Calculated properties

W on Sb's site in double perovskite Ba2YSbO6 (Fm-3m) was studied in r2SCAN with HSE06 band edges (remark: further charges may be stable), where its (1+/0) charge transition level above the VBM equals 4.09 eV and its (1+/0) charge transition level below the CBM equals 1.63 eV.

Within r2SCAN+SOC, Y6CoGa2 (P-62m) is found to have a Co orbital moment for magnetization along the c axis of 0.097 μ_B and an orbital contribution to the Co magnetic moment with spins oriented along the a axis of 0.067 μ_B.